trigonal CaPb2Te3(10-10) surface (P-3m1, trigonal), thickness t = 11.8 Å by PET-MAD-S 1.6 (machine-learned potential) => E_surf 0.47 J m⁻²
tetragonal BaSr2Hf3O9 (P4/mmm, tetragonal), neutral Hf-site vacancy (VHf) (site 2 of 2), 30-atom supercell by r2SCAN meta-GGA => net spin magnetization integrated over the cell 4 μ_B, highest spin magnetic moment among all atomic sites 0.569 μ_B
rhombohedral ordered In0.8Ga0.2As(11-20) surface (R3m, rhombohedral), thickness t = 4.2 Å by LAK => IP 5.36 eV
TiNb3C2As2 (P3m1), (11-20) surface, 8.2 Å film by r2SCAN+rVV10 (remark: doubtful: it includes the strain energy of another functional's geometry) => E_surf 2.66 J m⁻²
orthorhombic ordered Cd0.5Hg0.5S(010) surface (Pmc21, orthorhombic), thickness t = 14.3 Å by DFT (PBEsol) => computed Eg (direct) 0.750 eV
ZrS, (100) film, about 9 Å thick by rVV10 => work function 3.59 eV
rhombohedral Ti2Nb2C3N (R-3m, rhombohedral) by HSE06 hybrid DFT (remark: doubtful: it includes the strain energy of another functional's geometry) => ΔEf -1.07 eV per atom
Pd5AuCu4 (Amm2) by SevenNet-0 (machine-learned potential) => volume per atom 14.3 Å^3/atom